DFT results

With r²SCAN, we obtain for V$_{5}$AuC$_{2}$ (space group No. 71) a formation energy of -0.43 eV atom⁻¹.